DFT results

Task: estimate the HSE06 with spin-orbit coupling result for BiSbS3 [Pnma].
Answer: n-region electron density-of-states mass mde 0.55 mₑ and calculated smallest vertical gap relative to the band gap Eg 0.05 eV

Task: estimate the HSE06 with spin-orbit coupling result for Ca₄SiN₄ [P2₁/c].
Answer: n-region electron density-of-states mass mde 0.53 mₑ and calculated smallest vertical gap relative to the band gap Eg 0.00 eV

Q: What does HSE06 with spin-orbit coupling give for orthorhombic SiP₂ [Pbam]?
A: The n-region electron density-of-states mass mde is 1.35 mₑ and the calculated smallest vertical gap relative to the band gap Eg is 0.00 eV.

Task: estimate the HSE06 with spin-orbit coupling result for Ca3PN [Pm-3m].
Answer: n-region electron density-of-states mass mde 0.67 mₑ and calculated smallest vertical gap relative to the band gap Eg 0.00 eV

Task: estimate the HSE06 with spin-orbit coupling result for Mg4SiS6 [Cc].
Answer: n-region electron density-of-states mass mde 0.38 mₑ and calculated smallest vertical gap relative to the band gap Eg 0.00 eV

Task: estimate the HSE06 with spin-orbit coupling result for the barium sulfide BaS₃ [Aea2].
Answer: n-region electron density-of-states mass mde 1.73 mₑ and calculated smallest vertical gap relative to the band gap Eg 0.00 eV

Task: estimate the HSE06 with spin-orbit coupling result for chalcopyrite ZnGeP₂ [I4̄2d].
Answer: n-region electron density-of-states mass mde 0.95 mₑ and calculated smallest vertical gap relative to the band gap Eg 0.17 eV

Q: What does HSE06 with spin-orbit coupling give for Sr2SbH [P4/nmm]?
A: The n-region electron density-of-states mass mde is 0.87 mₑ and the calculated smallest vertical gap relative to the band gap Eg is 0.25 eV.

Task: estimate the HSE06 with spin-orbit coupling result for chalcopyrite MgSiAs₂.
Answer: n-region electron density-of-states mass mde 0.37 mₑ and calculated smallest vertical gap relative to the band gap Eg 0.00 eV

Q: What does HSE06 with spin-orbit coupling give for the silver bismuth magnesium oxide Ag₃BiMg₂O₆ [R3̄c]?
A: The n-region electron density-of-states mass mde is 0.50 mₑ and the calculated smallest vertical gap relative to the band gap Eg is 0.00 eV.

Task: estimate the HSE06 with spin-orbit coupling result for half-Heusler HfNiSn.
Answer: n-region electron density-of-states mass mde 1.22 mₑ and calculated smallest vertical gap relative to the band gap Eg 0.83 eV

Task: estimate the HSE06 with spin-orbit coupling result for InGeCl₃ [R3c].
Answer: n-region electron density-of-states mass mde 3.89 mₑ and calculated smallest vertical gap relative to the band gap Eg 0.05 eV